Computed values

A surface Cu atom (bonded to 9 Cu, and to C of the adsorbate; 0.1 Å above the adsorbate-free surface's top heavy atom; one of 3 alike) beside the adsorbed product of the step Pt(MeCp)Me3 → Pt(MeCp)Me2* + Me* on bare (111)-oriented copper surface (surface coverage 1.14 nm⁻²) was studied in PBEsol ΔSCF on r2SCAN+rVV10 geometries (remark: its lab check passed, but had no case like this; the product may have lower forms), where its BE(Cu 2p3/2) relative to the Fermi edge with single-line experimental calibration equals 932.65 eV and its binding energy offset of the copper 2p3/2 photoemission peak from the substrate's own peak equals -0.16 eV.